DFT results

With hybrid DFT (HSE06), we obtain for tetragonal Ti2Zr2GeSi in P4mm (ε_biax = -1% in the (001) plane) a lowest optical phonon at the zone centre (negative if imaginary) of 139.9 cm⁻¹.